Ag(110) contact to AlGaAs2(112) [zincblende (110)], fit 2 / r²SCAN+rVV10 with HSE06 band edges (remark: this method failed a lab check: a barrier's change between two metals on one substrate) / ΦBn 0.995 eV / ΦBp 0.755 eV
Cu(001) on top of SiO2(110) (rutile type) / r²SCAN+rVV10 with HSE06 band edges / ΦBn 3.42 eV; vs experimental value: Cu on SiO2 (amorphous): Schottky barrier for electrons 3.85 eV (film, thermal oxide on (100) Si, internal photoemission)
Co2FeGa(110) contact to HfGeTe4(010) / r²SCAN+rVV10 with HSE06 band edges (remark: this method failed a lab check: a barrier's change between two metals on one substrate) / ΦBn 0.746 eV / ΦBp -0.0945 eV
PtCoO2(01-12) contact to cubic HfO2(110) / r²SCAN+rVV10 with HSE06 band edges (remark: this method failed a lab check: a barrier's change between two metals on one substrate) / ΦBn 2.81 eV / ΦBp 2.62 eV
TiSe2(0001) contact to AlInAs2(100) [zincblende (110)] / r²SCAN+rVV10 with HSE06 band edges (remark: this method failed a lab check: a barrier's change between two metals on one substrate) / ΦBn 1.21 eV / ΦBp 0.186 eV
AuZn(100) contact to BaS(100) / r²SCAN+rVV10 with HSE06 band edges (remark: this method failed a lab check: a barrier's change between two metals on one substrate) / ΦBn 0.934 eV / ΦBp 2.13 eV
Pd(100) contact to Ba3In2O6(001) / r²SCAN+rVV10 with HSE06 band edges (remark: this method failed a lab check: a barrier's change between two metals on one substrate) / ΦBn 0.0879 eV / ΦBp 2.03 eV
Im-3m W(110) on F-43m ZnS(110) / r²SCAN+rVV10 with HSE06 band edges (remark: this method failed a lab check: a barrier's change between two metals on one substrate) / ΦBn 0.669 eV / ΦBp 2.73 eV
P6/mmm TaB2(0001) on R-3 La4Ti3O12(0001) / r²SCAN+rVV10 with HSE06 band edges (remark: this method failed a lab check: a barrier's change between two metals on one substrate) / ΦBn 0.401 eV / ΦBp 4.09 eV
Ti2CCl2/WSe2 monolayer / r²SCAN+rVV10 with HSE06 band edges (remark: this method failed a lab check: a barrier's change between two contacts, against spectra) / ΦBn 1.23 eV / ΦBp 0.524 eV
Cu2SnTe3(010) contact to YCuS2(100), fit 2 / r²SCAN+rVV10 with HSE06 band edges (remark: this method failed a lab check: a barrier's change between two metals on one substrate) / ΦBn 1.08 eV / ΦBp 1.58 eV
Co(0001) on La-ended La2SiO5(010) (X1 oxyorthosilicate structure) / r²SCAN+rVV10 with HSE06 band edges / ΦBn 2.32 eV
Sb(0001)/SnSe monolayer / r²SCAN+rVV10 with HSE06 band edges (remark: this method failed a lab check: a barrier's change between two contacts, against spectra) / ΦBn 0.823 eV / ΦBp 0.722 eV
monolayer Sb2Te3 on Ir(111) / r²SCAN+rVV10 with HSE06 band edges (remark: this method failed a lab check: a barrier's change between two contacts, against spectra) / ΦBn -0.157 eV / ΦBp 0.891 eV
Zr3O(11-23) contact to GaSb(100) / r²SCAN+rVV10 with HSE06 band edges (remark: this method failed a lab check: a barrier's change between two metals on one substrate) / ΦBn 0.479 eV / ΦBp 0.136 eV
NdHg(100) contact to Mg3P2(100) / r²SCAN+rVV10 with HSE06 band edges (remark: this method failed a lab check: a barrier's change between two metals on one substrate; 4f levels left out) / ΦBn 0.402 eV / ΦBp 1.83 eV
Nb2AlC(0001) contact to SiSe2(110), fit 4 / r²SCAN+rVV10 with HSE06 band edges (remark: this method failed a lab check: a barrier's change between two metals on one substrate) / ΦBn 1.16 eV / ΦBp 1.50 eV
Ba3SnO(110) contact to hexagonal MoS2(0001) / r²SCAN+rVV10 with HSE06 band edges (remark: this method failed a lab check: a barrier's change between two metals on one substrate) / ΦBn 0.348 eV / ΦBp 1.10 eV
Pb(111) on top of Ti-ended orthorhombic perovskite-structured CaTiO3(010) / r²SCAN+rVV10 with HSE06 band edges / ΦBn 0.376 eV
Au(111) contact to Cu3NbS4(110) / r²SCAN+rVV10 with HSE06 band edges (remark: this method failed a lab check: a barrier's change between two metals on one substrate) / ΦBn 1.48 eV / ΦBp 1.09 eV
Bi(01-12) contact to ZnSnF6(01-12) / r²SCAN+rVV10 with HSE06 band edges (remark: this method failed a lab check: a barrier's change between two metals on one substrate) / ΦBn 0.150 eV / ΦBp 6.18 eV
TaSi2(10-10) contact to GaAs(110) / r²SCAN+rVV10 with HSE06 band edges (remark: this method failed a lab check: a barrier's change between two metals on one substrate) / ΦBn 0.775 eV / ΦBp 0.530 eV; vs experimental value: TaSi2 on GaAs: Schottky barrier for electrons 0.78 eV (crystallized silicide, annealed 800 C 20 min)
TaO2(100) contact to Si2N2O(010), fit 4 / r²SCAN+rVV10 with HSE06 band edges (remark: this method failed a lab check: a barrier's change between two metals on one substrate) / ΦBn 3.83 eV / ΦBp 2.82 eV
monolayer MoTe2 on Ga(010) / r²SCAN+rVV10 with HSE06 band edges (remark: this method failed a lab check: a barrier's change between two contacts, against spectra) / ΦBn 0.494 eV / ΦBp 0.882 eV
InP(110) with a ZrSi2 overlayer / r²SCAN with HSE06 band edges (remark: this method failed a lab check: a barrier's change between two contacts on one III–V crystal; this method failed a lab check: a barrier's change between two nitrides or other such compounds on Si or Ge) / ΦBn -0.147 eV / ΦBp 1.48 eV
Cu(111) on top of monoclinic tungsten trioxide-structured WO3(010) / r²SCAN+rVV10 with HSE06 band edges / ΦBn -0.0393 eV
Al(110) contact to Sb2Se3(100), fit 2 / r²SCAN+rVV10 with HSE06 band edges (remark: this method failed a lab check: a barrier's change between two metals on one substrate) / ΦBn 0.168 eV / ΦBp 1.17 eV
ThIr5(0001) contact to GaS(0001) / r²SCAN+rVV10 with HSE06 band edges (remark: this method failed a lab check: a barrier's change between two metals on one substrate) / ΦBn 0.650 eV / ΦBp 1.63 eV
Ho(10-10) contact to SrO(100) / r²SCAN+rVV10 with HSE06 band edges (remark: this method failed a lab check: a barrier's change between two metals on one substrate; 4f levels left out) / ΦBn 0.250 eV / ΦBp 4.52 eV
Cmc21 MoP2(111) on R3m GeTe(11-20) / r²SCAN+rVV10 with HSE06 band edges (remark: this method failed a lab check: a barrier's change between two metals on one substrate) / ΦBn 0.482 eV
Ge(110) with a Sr5Si3 overlayer / r²SCAN with HSE06 band edges / ΦBn 0.539 eV / ΦBp 0.114 eV
YCu5(0001) contact to cubic BN(111)B / r²SCAN+rVV10 with HSE06 band edges (remark: this method failed a lab check: a barrier's change between two metals on one substrate) / ΦBn 5.02 eV / ΦBp 0.776 eV